{"formula": "monoclinic ordered Ba0.5Sr0.25Ca0.25Te", "sg": "P2/m", "xc": "MACE-MPA-0 (machine-learned potential)", "B_0 [GPa]": 33}